Simulation summary

TaCoSi (space group F-43m, cubic) / HSE06 / strong-absorption edge at α = 10 × 10⁴ cm⁻¹ 2.438 eV / R(589 nm) 44.26 % / optical constant n at 589 nm 4.974 / Im(ñ) at 589 nm 0.006 / optical constant n at 193 nm 2.284 / Im(ñ) at 193 nm 2.726
MgGa2Te4 (space group Ama2, orthorhombic) / PBEsol / strong-absorption edge at α = 10 × 10⁴ cm⁻¹ 1.653 eV / R(589 nm) 33.75 % / optical constant n at 589 nm 3.450 / Im(ñ) at 589 nm 1.013 / optical constant n at 193 nm 1.256 / Im(ñ) at 193 nm 2.260
lead monosulfide (space group Cmcm, orthorhombic), at p = 6 GPa / mBJ / strong-absorption edge at α = 10 × 10⁴ cm⁻¹ 2.181 eV / R(589 nm) 40.30 % / optical constant n at 589 nm 4.449 / optical constant n at 193 nm 1.272 / Im(ñ) at 193 nm 2.149 [measured: PbS (Fm-3m) at ambient pressure: refractive index 3.91 (average index)]
Ba3ZnSe4 (space group R-3c, rhombohedral), uniaxial strain ∥ [0001]: +1.6%, transverse dimensions constant / B1WC / strong-absorption edge at α = 10 × 10⁴ cm⁻¹ 3.513 eV / R(589 nm) 16.50 % / optical constant n at 589 nm 2.368 / Im(ñ) at 589 nm 0.000 / optical constant n at 193 nm 2.278 / Im(ñ) at 193 nm 1.838
K2SBr3Cl3 (space group Fmm2, orthorhombic) / r2SCAN / strong-absorption edge at α = 10 × 10⁴ cm⁻¹ 2.216 eV / R(589 nm) 27.96 % / optical constant n at 589 nm 3.236 / Im(ñ) at 589 nm 0.149 / optical constant n at 193 nm 1.458 / Im(ñ) at 193 nm 0.039
delafossite AgAlO2 (space group R-3m), +0.75% uniaxial strain along [11-20] / r2SCAN / strong-absorption edge at α = 10 × 10⁴ cm⁻¹ 3.390 eV / R(589 nm) 17.61 % / optical constant n at 589 nm 2.446 / Im(ñ) at 589 nm 0.000 / optical constant n at 193 nm 0.922 / Im(ñ) at 193 nm 1.128
IrBO3 (space group R-3c, rhombohedral) / LAK / strong-absorption edge at α = 10 × 10⁴ cm⁻¹ 2.568 eV / R(589 nm) 20.00 % / optical constant n at 589 nm 2.618 / Im(ñ) at 589 nm 0.001 / optical constant n at 193 nm 2.779 / Im(ñ) at 193 nm 0.487
Zn3Pb5Se4Te4 (space group Cm, monoclinic), keeping the Zn3Hg5Se4Te4 lattice / PBEsol / strong-absorption edge at α = 10 × 10⁴ cm⁻¹ 0.889 eV / R(589 nm) 47.94 % / optical constant n at 589 nm 4.221 / Im(ñ) at 589 nm 2.275 / optical constant n at 193 nm 1.185 / Im(ñ) at 193 nm 2.054